DFT results

With r²SCAN+rVV10, we obtain for Hf3WO8 (P-6m2, no. 187) a formation enthalpy of -2.67 eV/atom.
Calculations on GaMg2NaO4 (I-42m, no. 121) with PBEsol yield a formation enthalpy of -2.28 eV/atom.
Calculations on PbHgAu2Te4 (I-42m, no. 121) with r²SCAN+SOC yield a formation enthalpy of -0.10 eV/atom.
Calculations on CuLa3 (P4/mmm, no. 123) with PET-OMat-S (machine-learned potential) yield a formation enthalpy of -0.06 eV/atom.
With r²SCAN+SOC, we obtain for ZrNbAs (I4/mmm) a formation enthalpy of -0.96 eV/atom.
With PET-OMAD-S (machine-learned potential), we obtain for AlTlCu2S4 (I-42m, no. 121) a formation enthalpy of -0.54 eV/atom.
With PBEsol, we obtain for ScPtNiZn (I-4m2) a formation enthalpy of -0.71 eV/atom.
With LDA, we obtain for HgSn3SeTe3 (Amm2, no. 38) (remark: doubtful: it includes the strain energy of another functional's geometry) a formation enthalpy of -0.22 eV/atom.
Calculations on SnAgBaNaSe4 (I-4, no. 82) with TM (remark: doubtful: it includes the strain energy of another functional's geometry) yield a formation enthalpy of -0.96 eV/atom.
Calculations on Cs4Li4Te3S (I4mm) with r2SCAN yield a formation enthalpy of -1.28 eV/atom.
With r²SCAN+rVV10, we obtain for Zn4Cd3S7 (R3m, no. 160) a formation enthalpy of -0.92 eV/atom.
Calculations on RuInLiH6 (P312, no. 149) with LDA (remark: doubtful: it includes the strain energy of another functional's geometry) yield a formation enthalpy of -0.22 eV/atom.
With optB86b-vdW, we obtain for Sn3HfO8 (P2/m, no. 10) (remark: doubtful: it includes the strain energy of another functional's geometry) a formation enthalpy of -2.33 eV/atom.
With r²SCAN+rVV10, we obtain for Ni4Ti (I4/m, no. 87) a formation enthalpy of -0.26 eV/atom.
With MS-B86bl, we obtain for zircon-type LuVO4 (I41/amd) a formation enthalpy of -2.87 eV/atom.
Calculations on Sn2Ta2S7Se (P3m1, no. 156) with LDA (remark: doubtful: it includes the strain energy of another functional's geometry) yield a formation enthalpy of -0.87 eV/atom.
With optB88-vdW, we obtain for Bi2MgO6 (C2/m, no. 12) a formation enthalpy of -1.32 eV/atom.
With AM05, we obtain for WPbO5 (Cm, no. 8) a formation enthalpy of -1.42 eV/atom.
Calculations on Al3Pd2Fe (P-3m1, no. 164) with HSE06 (remark: not the ground state; doubtful) yield a formation enthalpy of -0.75 eV/atom.
With r2SCAN, we obtain for AgPtY2 (Amm2, no. 38) a formation enthalpy of -0.85 eV/atom.
Calculations on InYAgNaI6 (R3, no. 146) with r²SCAN+rVV10+SOC yield a formation enthalpy of -1.28 eV/atom.
With HSE06, we obtain for Au3SeF2 (Immm, no. 71) a formation enthalpy of -0.33 eV/atom.
Calculations on HgZn5O6 (C2/m, no. 12) with LDA yield a formation enthalpy of -1.28 eV/atom.
Calculations on Pt5Ir (C2/m, no. 12) with r²SCAN+SOC (remark: doubtful: it includes the strain energy of another functional's geometry) yield a formation enthalpy of 0.05 eV/atom.